Computed values

formula	symmetry	system	method	calculated energy band gap [eV]
tetragonal HfMgN2	I41/amd	[100] axis strained by +3.6%, remaining dimensions unchanged	optB88-vdW	0.84
cubic ordered Mg0.25Cd0.75Te	P-43m	-	DFT (LDA)	1.13
rhombohedral ordered Mg0.5Hg0.25Zn0.25S	R3m	-	DFT (LDA)	0.89
trigonal Y2CN2O2	P-3m1	-	DD-PBE0	6.04